First-principles data

| Crystal | Symmetry | Case | Functional | Remark | Result |
|---|---|---|---|---|---|
| bare Cu(111) | - | surface Cu atom (bonded to 9 Cu, and to C of the adsorbate; 0.1 Å above the adsorbate-free surface's top heavy atom) beside reacted LaCp3 (split into C10H10La (on Cu) and C5H5 (on Cu)), coverage 1.14 per nm² | r2SCAN+rVV10 | other products may be lower | minimum bond distance r_min(Cu–Cu) 2.49 angstrom; Cu-Cu bond length (max) 2.62 angstrom; surface–adsorbate Cu–C bond length 2.18 angstrom |
| cubic ordered Mg₀.₇₅Cd₀.₂₅Te | P4̄3m | point defect Be(Mg), ordered alloy, under the most favorable growth conditions for the defect, Δμ_Be = 0 eV and Δμ_Mg = -1.14 eV relative to the elemental phases | r2SCAN+rVV10 with HSE06 band edges | not checked against measurements | formation energy at the VBM for charge state +2 0.58 eV; formation energy at the VBM for charge state 0 0.33 eV; defect formation energy at mid-gap 0.33 eV |
| In-Zn-O in the amorphous phase (In:Zn at. ratio 2:1) | - | O atom (bonded to 3 In and 1 Zn; 2.68 Å from the defect) at an O vacancy holding one H (charge -1; as H on metal; the missing O was bonded to 3 In; nearest metals In at 1.9 Å, In at 2.0 Å, In at 2.7 Å, Zn at 3.0 Å and Zn at 3.1 Å) | r2SCAN meta-GGA | not checked against measurements; a learned potential made the glass; it may ionize in a larger cell; metals trap two of the electrons, and in HSE06 such forms are almost never as stable as charge +1; without the cell's charged background, about 0.2 eV higher per unit of positive charge; with the core hole its sign may differ | initial-state oxygen 1s core-electron binding energy minus its mean value in the film without defects 0.50 eV; initial-state contribution to the O 1s binding energy shift, referenced to the same atom with no defect present 0.30 eV |
| AlN with dual cation substitution by Zn (16.7%) and Ge (16.7%) in the layered-hexagonal (h-BN-type) phase, layers held planar | - | fully relaxed Al₃₂Zn₈Ge₈N₄₈ supercell, one special quasi-random structure | HSE06 on r2SCAN+rVV10 geometries | not checked against measurements | energy above the wurtzite phase 333.6 meV per formula unit |
| polar orthorhombic (Pca21) Hf0.5Zr0.5O2 with Zn on 6.25% of the cation sites and W on 6.25% of the cation sites | - | stress-free, one quasi-random Hf14Zr14Zn2W2O64 cell, uniform polarization reversal with oxygen crossing the cation planes, through Pbcm | DFT-LDA | the same calculation in r2SCAN+rVV10 missed its lab check; real films switch at far lower fields | ideal coercive field from the steepest point of the switching energy profile, forward 15.6 MV/cm; backward intrinsic coercive field (maximum-slope estimate from the switching path) 14.6 MV/cm |
| 4H-SiC(0001) passivated by one H per top Si atom | - | reaction Si-H* + AlMe3 → Si-AlMe2* + CH4 (ligand exchange on a hydrogen-ended surface), slab area 0.98 nm² per cell | transition-state theory on HSE06-D3(BJ)//r2SCAN+rVV10 with a ωB97M-V cluster correction | not checked against measurements; on the hexagonally stacked one of this polytype's two terraces | log_10 k(300 °C) for barrier crossing by the adsorbed reactant (k in s⁻¹) -5.2; log_10 k(400 °C) for barrier crossing by the adsorbed reactant (k in s⁻¹) -2.8 |
| bare Co(0001) surface | - | ordered monolayer of the carboxylic acid C13H10O2 (R-COOH → RCOO* + ½ H2, R = biphenyl-4-yl), molecular coverage 4.76 nm⁻², 2 per periodic cell | rev-vdW-DF2 | - | average number of bonds between adsorbate and surface, N_b 2 per molecule; avg. bond length, adsorbate O to substrate Co 1.96 angstrom |
| product complex of the vapor-phase ligand redistribution SiHCl(CH₃)₂ + Al(CH₃)₃ → SiH(CH₃)₃ + Al(CH₃)₂Cl | - | calculated as a singlet | PW6B95-D3(BJ)//ωB97X-D3(BJ) | not checked against measurements | ΔH_298 with respect to the isolated reactants -108.0 kJ/mol |
| hafnon (HfSiO₄) | - | point defect Ni(Hf), total magnetization (μB): 2 for q = -2, 1 for q = -3 | HSE06 hybrid DFT | - | E(2−/3−) - E_VBM 6.60 eV; E_CBM - E(2−/3−) 0.64 eV |
| AlN | P63mc | cleavage on the (10-11) plane, wurtzite structure, cut between atomic planes 0.39 Å apart, with Al outermost on both sides | r2SCAN meta-GGA | may depend on the slab's thickness | decohesion energy for complete rigid separation 8.687 J m-2 |
| monoclinic HfO₂ | P2₁/c | Cuᵢ–La(Hf) complex, charge +1, spin 1/2, about C1 symmetry, nucleus: Cu with 4 O at 1.91 to 1.92 Å and 2 Hf at 2.56 Å, part of the defect and with the most spin | HSE06 hybrid DFT | transition-metal guests' couplings missed their lab check; the orbital term is left out, and may be large | ⁶³Cu anisotropic hyperfine constant b (A∥ = a + 2b) -255 MHz |
| Ir adatom on Au(111) | - | - | DFT (PBEsol) | the same calculation in r2SCAN+rVV10 missed its lab check on barriers; functionals disagree on its spin | adatom migration barrier for hopping in the most favourable direction 0.159 eV; exchange-mechanism migration barrier of the adatom at the surface 0.780 eV |
| aqueous conversion of [Ba(C2H4O7P2)(H2O)4]²⁻ (distorted capped trigonal prismatic, singlet, ligand bound by 3 phosphoryl O, protonated at alcohol O) to [Ba(C2H5O7P2)(OH)(H2O)5]²⁻ (dodecahedral, singlet, ligand bound by 2 phosphoryl O, protonated at alcohol O and phosphoryl O) | - | balanced by liquid water; ligand, in any protonation state: 1-hydroxyethane-1,1-diphosphonate | ωB97M-V/SMD//B3LYP-D4 with no outer waters | not checked against measurements | change in standard Gibbs free energy at 25 °C 26.0 kJ/mol |
| clean Al(111) surface | - | band of the C-O stretch of CO bonded to Al (mixed with the C-O stretch of CO bonded to Mo; one mode per cell) at the reacting site after the step Mo(CO)6 → Mo(CO)5* + CO*, supercell cross-section 1.1 nm² | rev-vdW-DF2 | not checked against measurements; the product may have lower forms | out-of-plane IR intensity per cell 3.6 km/mol |
| β-Si₃N₄(0001) with NH₂ and NH coverages of 6.0 and 6.0 nm⁻² | - | band of the N-H stretch of NH bonded to Hf and Si (one mode per cell) at the reacting site after the step N-H* + N-Hf(NH2)3* → (N)2Hf(NH2)2* + NH3 (earlier: HfCl4 binds at N-H and loses Cl as HCl, then NH3 replaces the grafted group's Cl with NH2, releasing HCl (three times)), supercell cross-section 1.5 nm² | r2SCAN+rVV10 | such values missed their lab check in r2SCAN+rVV10; the product may have lower forms | band position (harmonic approximation) 3449 1/cm; anharmonic frequency (Morse estimate) 3290 1/cm; harmonic wavenumber with deuterium substituted for hydrogen 2518 1/cm |
| tetragonal rutile SnO₂ | - | diffusion of Sn-site Ta via Sn vacancies, path: the lowest for long-range travel along one line, charge -3 | DFT (PBEsol) | not checked against measurements | migration barrier 3.47 eV; volume of migration, defined as +∂E_m/∂p 0.1 Å3; slope of migration energy vs. tensile biaxial strain in the (001) plane -31 meV/%; lower limit over orientations of the slope of hopping barrier versus tensile strain, uniaxial loading along [100] -103 meV/%; maximum strain derivative of the migration barrier over orientations, uniaxial stress along [100] (tensile strain positive) 91 meV/% |
| clean Ru(0001) surface | - | C atom (bonded to 3 H and N; one of 4 alike) of intact adsorbed Mo(NtBu)2(NMe2)2, adsorbed at a surface density of 0.63 × 10¹⁴ per cm² | r2SCAN on r2SCAN+rVV10 geometries | partly dissociated, with a bond stretched by over 18% | Bader effective charge of carbon in the ground state 0.35 e; atoms-in-molecules (AIM) charge on C with the core vacancy present and its charge counted -0.76 e; extra electrons in the adsorbate's Bader volumes with the core hole relative to the ground state (overestimate of charge transfer) 0.62; spread of the C 1s initial-state shifts across like atoms (highest minus lowest) 0.41 eV |
| reaction SiHCl3* → SiCl3* + H* on Si-terminated tetragonal MoSi2(112) precovered with 3.6 (Cp) per nm² | - | cell cross-section 1.65 nm^2 | rev-vdW-DF2 | the barrier may be too high, as the path starts above the reactants' lowest state; the layer rearranges into a higher form than its reference, and a lower one may exist; the search may have missed a lower arrangement of the layer; the barrier may be too low, as DFT didn't follow the whole path | Si–H distance in the transition state, breaking bond 2.27 angstrom; magnitude of the imaginary frequency at the transition state in the rigid-slab approximation 152 1/cm; net charge on the adsorbate at the saddle point (Bader partitioning) -0.66 e; zero-point energy correction to the forward activation energy -0.13 eV |
| amorphous phase of In-Ga-Zn-O with 2:1:2 cation stoichiometry | - | O atom (of a hydroxyl; neighbours Zn at 1.96 Å (which has 4 O), Zn at 2.01 Å (4 O), In at 2.28 Å (6 O); H at 0.981 Å; 0.98 Å from the defect) at interstitial H (charge +1; as a hydroxyl; nearest metals Zn at 2.5 Å, Zn at 2.5 Å, Ga at 2.5 Å, In at 2.7 Å and In at 3.2 Å) | HSE06 on r2SCAN geometries | such values missed their lab check; a learned potential made the glass | NQCC C_Q for ¹⁷O -5.66 MHz; quadrupolar asymmetry parameter η_Q 0.23 |
| one Hf atom on free-standing monolayer GaSe with one Se vacancy in the upper face | - | at the transition state for passing through | r2SCAN+rVV10 | the highest hop lies on one face, not in the crossing | height above the mid-plane of the sheet -3.64 angstrom; Hf Bader charge 1.24 e; Hirshfeld magnetic moment of Hf 1.48 Bohr magnetons; total magnetic moment 2 Bohr magnetons; minimum Hf–Se distance 2.49 angstrom; sheet distortion energy (E_dist) 2.38 eV |
| RhCl(CO)₂ adsorbed on the Rh(211) surface precovered with 5.6 × 10^14 Al atoms/cm² | - | cell cross-section 1.07 nm^2 | rev-vdW-DF2 | a ligand is bound by another atom than usual; an adsorbed state may be short-lived; it may split as it lands | nearest-neighbour Rh_ads–Al_surf distance 2.38 angstrom; minimum Rh-Rh bond length between adsorbate and surface 2.85 angstrom; nearest-neighbour C_ads–Rh_surf distance 1.99 angstrom; nearest-neighbour Cl_ads–Rh_surf distance 2.42 angstrom; intramolecular Rh–C bond length of the adsorbed species 1.84 angstrom; d_max(C-O) within the adsorbate 1.22 angstrom |
| the aqueous cleavage of the Ge-H bond of Ge(GeH3)3-H (a cluster model of germanium) by HF with H3O⁺ | - | 3 further explicit waters, etchant at 1 mol/L, its parts already together, direct path with no adduct | LC-ωPBE-D3(BJ)/SMD//B3LYP-D4 | this method missed its lab check | G_rel of the reactant complex (RC) at 25 °C, with the infinitely separated reactants set to zero 22.4 kJ/mol; ΔG‡ vs. separated reactants (Ge–F formation, Ge–H cleavage, 3 H transfers, 25 °C) 136.2 kJ/mol; Gibbs free energy of the product complex relative to the separated reactants at 25 °C 18.1 kJ/mol |
| α-cristobalite SiO₂(101) with single silanols (one OH per surface Si) at 4.9 per nm² | - | reaction O-Mg(C5H5)* + O3 → O-Mg(C5H5O3)* (oxidant's insertion; following O-H* + MgCp2 → O-Mg(C5H5)* + CpH; the grafted Mg is bonded to one O and one OH of the surface), periodic surface cell, 1.63 nm² | RPBE//r2SCAN+rVV10 | not checked against measurements; a barrierless path may exist; a higher saddle may lie on the way; a spin crossing wasn't calculated; one determinant describes ozone poorly; other bonds change too; the saddle covers only part of the step; the saddle may be that of another motion | E_a from the start of the path -0.03 eV; relative energy of the transition state (zero = separated reactants) -1.30 eV |
| cubic RuTi | Pm3̄m | point defect Rh(Ti), rich limits from the elemental reference phases or the onset of spontaneous vacancy formation, neglecting secondary compound phases | PBEsol on r2SCAN geometries | not checked against measurements | heat of solution of bulk rhodium at the Ru-rich limit 0.99 eV; heat of solution of bulk rhodium at the Ti-rich limit 2.50 eV |